DFT results

| formula | symmetry | method | result |
|---|---|---|---|
| LaCdSnH | P4/nmm | r2SCAN | plasma frequency 1.35 eV; r.m.s. Fermi speed 4.92 ×10⁵ m/s; electrical resistivity times electron MFP 147 ×10⁻¹⁶ Ω m²; minimum plasma frequency 1.13 eV; maximum plasma frequency 1.44 eV; product of bulk resistivity and mean free path (ρ_0λ) along the optimal axis 138 ×10⁻¹⁶ Ω m² |
| Rb12Au6O | R-3 | r2SCAN | plasma frequency 1.21 eV; r.m.s. Fermi speed 1.86 ×10⁵ m/s; electrical resistivity times electron MFP 69.1 ×10⁻¹⁶ Ω m²; minimum plasma frequency 1.20 eV; maximum plasma frequency 1.23 eV; product of bulk resistivity and mean free path (ρ_0λ) along the optimal axis 64.9 ×10⁻¹⁶ Ω m² |
| Y6MgZn5 | Immm | r2SCAN | plasma frequency 3.12 eV; r.m.s. Fermi speed 3.18 ×10⁵ m/s; electrical resistivity times electron MFP 17.7 ×10⁻¹⁶ Ω m²; minimum plasma frequency 2.94 eV; maximum plasma frequency 3.20 eV; product of bulk resistivity and mean free path (ρ_0λ) along the optimal axis 16.5 ×10⁻¹⁶ Ω m² |
| Cu2 Si2 Yb1 | No. 139 | r2SCAN | plasma frequency 4.67 eV; r.m.s. Fermi speed 5.04 ×10⁵ m/s; electrical resistivity times electron MFP 11.8 ×10⁻¹⁶ Ω m²; minimum plasma frequency 4.39 eV; maximum plasma frequency 5.19 eV; product of bulk resistivity and mean free path (ρ_0λ) along the optimal axis 9.16 ×10⁻¹⁶ Ω m² |
| Ba4 I4 S1 | No. 12 | r2SCAN+rVV10 | plasma frequency 2.21 eV; r.m.s. Fermi speed 3.85 ×10⁵ m/s; electrical resistivity times electron MFP 40.9 ×10⁻¹⁶ Ω m²; minimum plasma frequency 1.28 eV; maximum plasma frequency 2.66 eV; product of bulk resistivity and mean free path (ρ_0λ) along the optimal axis 28.8 ×10⁻¹⁶ Ω m² |
| P1 Pb1 Pd5 | No. 123 | r2SCAN | plasma frequency 4.43 eV; r.m.s. Fermi speed 5.86 ×10⁵ m/s; electrical resistivity times electron MFP 16.1 ×10⁻¹⁶ Ω m²; minimum plasma frequency 4.35 eV; maximum plasma frequency 4.61 eV; product of bulk resistivity and mean free path (ρ_0λ) along the optimal axis 16.1 ×10⁻¹⁶ Ω m² |
| Cr1 Nb1 Te4 | No. 10 | r2SCAN+rVV10 | plasma frequency 1.23 eV; r.m.s. Fermi speed 2.74 ×10⁵ m/s; electrical resistivity times electron MFP 102 ×10⁻¹⁶ Ω m²; minimum plasma frequency 0.40 eV; maximum plasma frequency 1.64 eV; product of bulk resistivity and mean free path (ρ_0λ) along the optimal axis 62.9 ×10⁻¹⁶ Ω m² |
| Eu5Bi3 | P63/mcm | r2SCAN+rVV10 | plasma frequency 0.52 eV; r.m.s. Fermi speed 1.21 ×10⁵ m/s; electrical resistivity times electron MFP 246 ×10⁻¹⁶ Ω m²; minimum plasma frequency 0.43 eV; maximum plasma frequency 0.67 eV; product of bulk resistivity and mean free path (ρ_0λ) along the optimal axis 160 ×10⁻¹⁶ Ω m² |
| As1 Ba1 Ge1 Ir2 | No. 107 | r2SCAN | plasma frequency 3.60 eV; r.m.s. Fermi speed 5.10 ×10⁵ m/s; electrical resistivity times electron MFP 20.8 ×10⁻¹⁶ Ω m²; minimum plasma frequency 3.03 eV; maximum plasma frequency 3.85 eV; product of bulk resistivity and mean free path (ρ_0λ) along the optimal axis 18.5 ×10⁻¹⁶ Ω m² |
| La4 Rh3 | No. 220 | r2SCAN | plasma frequency 2.38 eV; r.m.s. Fermi speed 2.54 ×10⁵ m/s; electrical resistivity times electron MFP 25.2 ×10⁻¹⁶ Ω m² |
| Au5 Ge2 In2 | No. 12 | r2SCAN | plasma frequency 5.44 eV; r.m.s. Fermi speed 8.36 ×10⁵ m/s; electrical resistivity times electron MFP 14.9 ×10⁻¹⁶ Ω m²; minimum plasma frequency 4.76 eV; maximum plasma frequency 6.12 eV; product of bulk resistivity and mean free path (ρ_0λ) along the optimal axis 11.9 ×10⁻¹⁶ Ω m² |
| YScIrCu | F-43m | r2SCAN | plasma frequency 4.96 eV; r.m.s. Fermi speed 5.52 ×10⁵ m/s; electrical resistivity times electron MFP 11.3 ×10⁻¹⁶ Ω m² |
| B2 In1 Rh5 Sr2 | No. 127 | r2SCAN | plasma frequency 3.52 eV; r.m.s. Fermi speed 4.57 ×10⁵ m/s; electrical resistivity times electron MFP 19.9 ×10⁻¹⁶ Ω m²; minimum plasma frequency 3.52 eV; maximum plasma frequency 3.53 eV; product of bulk resistivity and mean free path (ρ_0λ) along the optimal axis 18.7 ×10⁻¹⁶ Ω m² |
| Y3Rh | Pnma | r2SCAN | plasma frequency 1.90 eV; r.m.s. Fermi speed 2.02 ×10⁵ m/s; electrical resistivity times electron MFP 30.4 ×10⁻¹⁶ Ω m²; minimum plasma frequency 1.85 eV; maximum plasma frequency 2.00 eV; product of bulk resistivity and mean free path (ρ_0λ) along the optimal axis 28.2 ×10⁻¹⁶ Ω m² |
| LaCu2GaSn | P4/nmm | r2SCAN | plasma frequency 4.89 eV; r.m.s. Fermi speed 6.74 ×10⁵ m/s; electrical resistivity times electron MFP 14.7 ×10⁻¹⁶ Ω m²; minimum plasma frequency 4.22 eV; maximum plasma frequency 5.19 eV; product of bulk resistivity and mean free path (ρ_0λ) along the optimal axis 12.8 ×10⁻¹⁶ Ω m² |
| NbFe | Pm-3m | r2SCAN | plasma frequency 5.85 eV; r.m.s. Fermi speed 4.90 ×10⁵ m/s; electrical resistivity times electron MFP 7.55 ×10⁻¹⁶ Ω m²; degree of spin polarization of the current 46 % |
| In1 Se4 Ta2 | No. 44 | r2SCAN+rVV10 | plasma frequency 2.16 eV; r.m.s. Fermi speed 3.42 ×10⁵ m/s; electrical resistivity times electron MFP 37.2 ×10⁻¹⁶ Ω m²; minimum plasma frequency 0.46 eV; maximum plasma frequency 2.81 eV; product of bulk resistivity and mean free path (ρ_0λ) along the optimal axis 22.0 ×10⁻¹⁶ Ω m² |
| Fe2 Ge2 Yb1 | No. 139 | r2SCAN | plasma frequency 3.67 eV; r.m.s. Fermi speed 2.96 ×10⁵ m/s; electrical resistivity times electron MFP 12.1 ×10⁻¹⁶ Ω m²; minimum plasma frequency 3.66 eV; maximum plasma frequency 3.67 eV; product of bulk resistivity and mean free path (ρ_0λ) along the optimal axis 11.8 ×10⁻¹⁶ Ω m² |
| B6 Co12 Y1 | No. 166 | r2SCAN | plasma frequency 2.76 eV; r.m.s. Fermi speed 2.19 ×10⁵ m/s; electrical resistivity times electron MFP 16.9 ×10⁻¹⁶ Ω m²; minimum plasma frequency 2.44 eV; maximum plasma frequency 2.91 eV; product of bulk resistivity and mean free path (ρ_0λ) along the optimal axis 16.7 ×10⁻¹⁶ Ω m² |
| Eu1 Gd1 Mg2 | No. 123 | r2SCAN | plasma frequency 2.29 eV; r.m.s. Fermi speed 2.61 ×10⁵ m/s; electrical resistivity times electron MFP 28.0 ×10⁻¹⁶ Ω m²; minimum plasma frequency 2.05 eV; maximum plasma frequency 2.41 eV; product of bulk resistivity and mean free path (ρ_0λ) along the optimal axis 25.9 ×10⁻¹⁶ Ω m² |
| Cr4 Ti1 Zr1 | No. 216 | r2SCAN | plasma frequency 1.90 eV; r.m.s. Fermi speed 2.23 ×10⁵ m/s; electrical resistivity times electron MFP 31.7 ×10⁻¹⁶ Ω m² |
| La2Ni8As | Amm2 | r2SCAN | plasma frequency 2.26 eV; r.m.s. Fermi speed 2.10 ×10⁵ m/s; electrical resistivity times electron MFP 22.5 ×10⁻¹⁶ Ω m²; minimum plasma frequency 1.28 eV; maximum plasma frequency 2.68 eV; product of bulk resistivity and mean free path (ρ_0λ) along the optimal axis 15.6 ×10⁻¹⁶ Ω m² |
| Cr1 Mn2 S6 | No. 12 | r2SCAN+rVV10 | plasma frequency 1.64 eV; r.m.s. Fermi speed 2.52 ×10⁵ m/s; electrical resistivity times electron MFP 49.2 ×10⁻¹⁶ Ω m²; minimum plasma frequency 1.17 eV; maximum plasma frequency 2.19 eV; product of bulk resistivity and mean free path (ρ_0λ) along the optimal axis 27.4 ×10⁻¹⁶ Ω m² |
| Ca3 P1 | No. 11 | r2SCAN+rVV10 | plasma frequency 1.56 eV; r.m.s. Fermi speed 3.13 ×10⁵ m/s; electrical resistivity times electron MFP 67.9 ×10⁻¹⁶ Ω m²; minimum plasma frequency 1.31 eV; maximum plasma frequency 1.77 eV; product of bulk resistivity and mean free path (ρ_0λ) along the optimal axis 45.9 ×10⁻¹⁶ Ω m² |